{"formula": "LiNbO3", "sg": "R3c", "case": "LiNbO3-type structure, in uniaxial strain normal to (11-20), lateral lattice held", "xc": "PBEsol", "remark": "not checked against measurements", "σ_ideal (uniaxial strain, first true-stress peak) [GPa]": 9.67, "engineering tensile strain at peak stress [%]": 7.5}
{"formula": "GaN", "sg": "P6₃mc, no. 186", "case": "wurtzite-type, uniaxial deformation normal to (0001) without Poisson relaxation", "xc": "PBEsol", "remark": "not checked against measurements", "σ_ideal (uniaxial strain, first true-stress peak) [GPa]": 32.3, "engineering tensile strain at peak stress [%]": 13.3}
{"formula": "Si3N4", "sg": "P63/m", "case": "β-Si3N4-type structure, in uniaxial strain normal to (10-10), lateral lattice held", "xc": "r2SCAN", "remark": "not checked against measurements", "σ_ideal (uniaxial strain, first true-stress peak) [GPa]": 57.1, "engineering tensile strain at peak stress [%]": 19.5, "ratio of theoretical strength to longitudinal modulus": 0.130}
{"formula": "TaN", "sg": "P6̄m2, no. 187", "case": "WC structure, strained along the (0001) normal, in-plane lattice vectors fixed", "xc": "PBEsol", "remark": "not checked against measurements; in r2SCAN an instability sets in before the peak", "σ_ideal (uniaxial strain, first true-stress peak) [GPa]": 113.5, "engineering tensile strain at peak stress [%]": 33}